First-principles data

With PBE, we obtain for AgAu2Sn (F-43m) a formation energy of -0.03 eV/atom. Calculations on Ba3Pb3Nb4S16 (C2/m) with PET-OMat-S (machine-learned potential) yield a formation energy of -1.04 eV/atom. Calculations on Sr2GeMnO6 (P-3m1) with PBEsol (remark: not the ground state) yield a formation energy of -2.27 eV/atom. With PBE, we obtain for hexagonal NiAgSn2Al2 (P-6m2, hexagonal) a formation energy of 0.07 eV/atom. With PBE+U, we obtain for orthorhombic Ba4MnNbO8 (Cmmm, orthorhombic) a formation energy of -3.02 eV/atom. With PBEsol, we obtain for cubic PbHfO3 (Pm-3m, cubic) (started as Pmmm) a formation energy of -2.63 eV/atom. Calculations on LaAu3Al7 (R-3c) with PBE yield a formation energy of -0.54 eV/atom. Calculations on TiSiO4 (F-43m) (started as I-4) with PBEsol yield a formation energy of -2.96 eV/atom. Calculations on monoclinic PtAgCu2 (P2, monoclinic) with PW91 (remark: doubtful: it includes the strain energy of another functional's geometry) yield a formation energy of 0.01 eV/atom. Calculations on orthorhombic Ti2TaMoSi4 (Pmm2, orthorhombic) with PBEsol yield a formation energy of -0.47 eV/atom. With PBE, we obtain for hexagonal NaAuTe (P6_3/mmc, hexagonal) a formation energy of -0.54 eV/atom. With PBEsol, we obtain for hexagonal Ru2P (P-62m, hexagonal) a formation energy of -0.41 eV/atom.